1. spinel FeCr<sub>2</sub>S<sub>4</sub>, neutral V<sub>Fe</sub> center, 28-atom cell, from the pure elements: MACE-MPA-0 (machine-learned potential) defect formation energy 0.08 eV
2. Al2 C3 Ti5 in R-3m, #166, neutral O<sub>i</sub> center, 40-atom cell, from the pure elements: SevenNet-0 (machine-learned potential) defect formation energy -2.74 eV
3. Nb1 P1 in I4<sub>1</sub>md, #109, neutral Nb<sub>i</sub> center, 36-atom cell, P-rich: MACE-MPA-0 (machine-learned potential) defect formation energy 6.51 eV
4. Hf1 O4 Ti1 in P2<sub>1</sub>, #4, neutral V<sub>Hf</sub> center, 24-atom cell, from the pure elements: SevenNet-0 (machine-learned potential) defect formation energy 15.58 eV
5. Ag1 Mg1 Y1 in P31m, #157, neutral V<sub>Mg</sub> center, 27-atom cell, from the pure elements: MACE-MPA-0 (machine-learned potential) defect formation energy 1.37 eV
6. kochkarite (PbBi<sub>4</sub>Te<sub>7</sub>) in P-3m1, #164, neutral V<sub>Bi</sub> center (site 2 of 2), 36-atom cell, from the pure elements: DFT (LDA) (remark: doubtful: it includes the strain energy of another functional's geometry) defect formation energy 2.87 eV
7. Al1 As1 In2 P2 in P3m1, #156, neutral P<sub>In</sub> center (next to 3 As and 1 P), 24-atom cell, from the pure elements: DFT-PBE defect formation energy 1.80 eV
8. Al1 As6 Ga5 in P3m1, #156, neutral Ga<sub>As</sub> center (site 2 of 6), 36-atom cell, from the pure elements: SevenNet-0 (machine-learned potential) defect formation energy 1.40 eV